We ran rev-vdW-DF2 on the reaction CH2CCH* → CH2C* + CH* on Co(0001) (remark: not checked against measurements) and found that its energy of reaction with all species adsorbed separately is 0.31 eV.
When the reaction Ni(Cp)* → Ni* + (Cp)* on Ni/Si-terminated NiSi(111) is calculated with rev-vdW-DF2 (remark: this method puts whole depositions too far uphill), the energy of reaction with all species adsorbed separately is -0.29 eV.